Calculated properties

optB88-vdW//rev-vdW-DF2 predicts that *Al(CH3)3F → *Al(CH3)3 + *F over Mo(111) (remark: the same calculation in rev-vdW-DF2 missed its lab check; the saddle is mainly another motion than the bond's breaking) has an activation energy from the adsorbed reactant of 0.25 eV. RPBE//rev-vdW-DF2 predicts that the reaction Ru(tmm)* → Ru(CH2C(CH)CH2)* + H* on Ru(10-11) (tmm: trimethylenemethane) has an activation energy from the adsorbed reactant of 0.53 eV. rev-vdW-DF2 predicts that the surface reaction CNH(ads) → NH(ads) + C(ads) on carbon-covered Rh(111) (4.0 C atoms/nm²) (1.01 nm² of surface per periodic cell) (remark: this method missed its lab check on clean surfaces' barriers; the barrier may be too high, as the path starts above the reactants' lowest state; the layer rearranges into a higher form than its reference, and a lower one may exist) has an activation energy from the adsorbed reactant of 1.92 eV and a change in transition-state energy from the clean surface, with both energies relative to the gas of 0.77 eV.